Simulation summary

crystal	space group	functional	K_0 [GPa]
Si2Te3I2	P-4	r²SCAN+D4	5
Ti9Si12Se2S	F222	r2SCAN meta-GGA	132
K4Ge3Si16B4	P-43n	r2SCAN meta-GGA	87
Cu3O4	C2/m	r²SCAN+U+rVV10	136
Sm6Ge2RuS14	P3	r2SCAN meta-GGA	70
TiMnFeCo	F-43m	r2SCAN meta-GGA	126
CaPbFeAlO5	P212121	r²SCAN+U	115
Pd2SnGe	P21/m	r2SCAN meta-GGA	118
Ti3Al2Si4	Imm2	r2SCAN meta-GGA	129
Ti2S3	P63/mmc	r2SCAN meta-GGA	33
MoO2	I41/a	r2SCAN meta-GGA	285
Mg5Pd2Pt4Tl	P4/mmm	DFT (PBEsol)	127
Ag2Nb3S6	Cmc21	r2SCAN meta-GGA	84
A-type Tm2SiO5	-	r2SCAN meta-GGA	116
ScHfCuAl3	R-3m	r2SCAN meta-GGA	115
La3GaN	Pm-3m	r²SCAN+rVV10	72